Simulation summary

[r2SCAN+rVV10] low-density amorphous SiO2, reaction Si-O + NH3 → Si-NH2 + H-O of one molecule with one Si-O bond, at one 1.63 Å bond picked for a low transition state and for a low product, with the attacked Si bonded to 4 O, and the leaving O to 2 Si at an angle of 160° to the bond, at the transition state (remark: the glass is a bond-switching model): Bader charge of the attacked Si = 3.22 e, Bader charge of the leaving O = -1.54 e, Bader charge of the molecule's N = -1.53 e, Bader charge of the transferred H = 0.56 e
[harmonic transition-state theory on RPBE//rev-vdW-DF2] surface reaction cyclo[CH(SiCl)CHCHCHCH]* → cyclo[CH(Si)CHCHCHCH]* + Cl* over the Si-terminated (110) plane of Mo5Si3: log10 of the forward rate constant in s⁻¹ (200 °C) = 1.7, log10 of the forward rate constant in s⁻¹ (300 °C) = 3.6, log10 of the forward rate constant in s⁻¹ (400 °C) = 4.9, log10 of the backward rate constant in s⁻¹ (300 °C, per site at unit coverages) = 2.8
[r2SCAN+rVV10] bare Ru(0001), band of the in-plane vibration of H bonded to three Ru (the lower in wavenumber of 2 such; one mode per cell) at the reacting site after the step SiHMe3 → SiMe3* + H*, 1.0 nm² cell (remark: not checked against measurements; the product may have lower forms): infrared intensity (per cell, field normal to the surface) = 0.3 km/mol
[HSE06] interstitial N2 molecule in InGaZnO4 (amorphous, 3 K/ps cooling), averaged over sites bordering voids (remark: a learned potential made the glass; not checked against measurements; a lower hop is often missed; one hop doesn't show how mobile it is): lowest single-hop barrier (charge 0, N2 moves to another place) = 1.72 eV
[r2SCAN+rVV10] slab of Ge(110) whose top-layer atoms are each capped with one F, etch step (*Ge)(*GeF)2GeF + HF(g) → (*GeF)2GeF2 + *GeH (HF breaking the Ge-Ge back bond), cell area 1.36 nm²: Ge-F distance at the transition state (a bond that the reaction forms) = 2.16 Å, Ge-H distance at the transition state (a bond that the reaction forms) = 2.44 Å, F-H distance at the transition state (a bond that the reaction breaks) = 0.96 Å, Ge-Ge distance at the transition state (a bond that the reaction breaks) = 4.00 Å
[r2SCAN] N vacancy with added H near the interface of SiO2 on the polar faces of GaN, SiO2/GaN interface 2, nitrogen-polar (000-1) orientation of the GaN, 5.9 Å into the GaN (remark: one site in one model; an unsure charge correction; the passivant doesn't stay bonded at the defect; its depth differs with its charge; not checked against measurements): binding energy (positive if bound) relative to a free H atom (charge +3 before and after) = 2.60 eV
[PBEsol] NiSi2 (Fm-3m), random substitution of silicon by aluminum, concentration 18% on the silicon sublattice, 12.1 per 100 sites overall: root-mean-square displacement of the atoms from their lattice sites = 0.05 Å, largest principal strain against the perfect crystal at equal volume (in any cell, uncertain by up to 2 points) = 0.3 %
[r2SCAN+rVV10] Mo(110) with no preadsorbed species, gain peak (mostly the umbrella of CH3 bonded to Si) in the infrared difference spectrum (after less before, reacting groups only, field normal to the surface, 20 cm-1 line width) of the step SiHMe3 → SiMe3* + H*, 1.1 nm² surface cell (remark: not checked against measurements; the product may have lower forms): infrared intensity gained (per cell, as that of one line of the same height) = 1.9 km/mol